Computed values

Sr2BiNbO6 (P4/mmm)
functional: SevenNet-l3i5 (machine-learned potential)
frequency of the lowest Γ-point optical mode (negative values denote imaginary frequencies): -203.3 cm-1

CoPtAl₂ intermetallic (P4/mmm), at 6 GPa
functional: DFT-PBEsol
cell volume per atom: 12.5 Å³ per atom

titanium niobium germanide TiNbGe₄ (Amm2), on the lattice of TiNbSi4
functional: DFT-r2SCAN
electronic DOS in a window of about ±0.2 eV centered on the Fermi energy: 0.461 states/eV per atom

CdZn₂Sn intermetallic (F4̄3m)
functional: DFT (LDA)
remark: doubtful
electronic DOS in a window of about ±0.2 eV centered on the Fermi energy: 0.346 states/eV per atom